{"formula": "Ge-doped polar orthorhombic ZrO2 (Pca2₁) with Ge on 3.12% of cation sites", "case": "stress-free, one quasi-random Zr31GeO64 cell", "xc": "r2SCAN", "remark": "not checked against measurements", "Hill bulk modulus [GPa]": 194, "Hill shear modulus [GPa]": 99}
{"formula": "CHNH adsorbed on the W (110) facet", "xc": "r²SCAN+rVV10//rev-vdW-DF2", "remark": "the same calculation in rev-vdW-DF2 missed its lab check", "formation energy (against CH4(g), NH3(g) and H2(g)) [eV]": -0.45}